Compound; Space group; System; Method; Result
trigonal Ge2Sc2Te5; P-3m1, #164; -1.2% (0001) biaxial strain; rVV10; "strain energy Es 2.196 meV per atom; average in-plane normal stress (+ tensile, − compressive) -0.998 GPa"
orthorhombic GaAuIn2P4; Pmm2, #25; +2.4% (100) biaxial strain; PET-MAD-S 1.6 (machine-learned potential); "strain energy Es 8.818 meV per atom; average in-plane normal stress (+ tensile, − compressive) 2.588 GPa"
monoclinic ordered Hg0.25Zn0.75S0.5Se0.5; Cm, #8; ε = +1.5% along [100], all other strain components zero; Stillinger-Weber (force field); "strain energy Es 1.799 meV per atom; uniaxial stress σ (positive in tension) 1.709 GPa"
tetragonal ordered In0.5Ga0.25Al0.25P; I-4, #82; -2% (100) biaxial strain; PET-MAD-S 1.6 (machine-learned potential); "strain energy Es 5.694 meV per atom; average in-plane normal stress (+ tensile, − compressive) -2.103 GPa"
rhombohedral SnSi6C7; R3m, #160; uniaxial strain ε = +1.5% along [1-100]; PET-OMat-S (machine-learned potential); "strain energy Es 3.040 meV per atom; uniaxial stress σ (positive in tension) 5.696 GPa"
orthorhombic CdCa3F8; Cmmm, #65; uniaxial strain ε = -1% along [001]; DFT (PBE); "strain energy Es 0.449 meV per atom; uniaxial stress σ (positive in tension) -0.832 GPa"
W2MoGe3Si3; I4mm; -1% biaxial strain in the (001) plane; PET-MAD-S 1.6 (machine-learned potential); "strain energy Es 3.713 meV per atom; average in-plane normal stress (+ tensile, − compressive) -4.260 GPa"
trigonal AlCu7Ag8; P3m1, #156; uniaxial strain ε = -0.75% along [11-20]; PET-OMat-S (machine-learned potential); "strain energy Es 0.237 meV per atom; uniaxial stress σ (positive in tension) -0.686 GPa"
cubic ordered W0.5Mo0.5O3; Fm-3m, #225; +2% (001) biaxial strain; PW91; "strain energy Es 16.81 meV per atom; average in-plane normal stress (+ tensile, − compressive) 10.44 GPa"
orthorhombic V2MoNbO8; Pmmm, #47; -1.6% (001) biaxial strain; SevenNet-l3i5 (machine-learned potential); "strain energy Es 7.778 meV per atom; average in-plane normal stress (+ tensile, − compressive) -7.469 GPa"
HgZnSSe; P3m1; +1.6% biaxial strain in the (0001) plane; Stillinger-Weber (force field); "strain energy Es 4.515 meV per atom; average in-plane normal stress (+ tensile, − compressive) 1.892 GPa"
In2Ga2N3As; Pm; +1.5% uniaxial strain along [100], other dimensions held; GFN1-xTB (tight binding); "strain energy Es 1.486 meV per atom; uniaxial stress σ (positive in tension) 1.883 GPa"